Within SevenNet-0 (machine-learned potential), a sheet of TaNb3Se8 (remark: doubtful: the cell and its end members may not have kept one structure) is found to have a mixing energy relative to isostructural TaSe2 and NbSe2 sheets of -2.177 meV per atom.